formula & symmetry & functional & result \\
\hline
GeLa$_2$P & No. 63 & r²SCAN+rVV10 & worst-axis ρ$_{0λ}$ 61.6 ×10⁻¹⁶ Ω m² \\
Ba$_4$BiBr$_2$P & No. 10 & r²SCAN+rVV10 & formation enthalpy -1.8 eV/atom \\
Ag$_3$Ca$_2$Sr & No. 123 & r²SCAN & density of states at the Fermi level 0.78 per eV per atom \\
CrInSe$_4$Zn & No. 74 & r²SCAN & average Bader volume of Zn 15.6 Å^3; average Bader volume of In 16.0 Å^3; average Bader volume of Cr 11.0 Å^3; average Bader volume of Se 29.4 Å^3 \\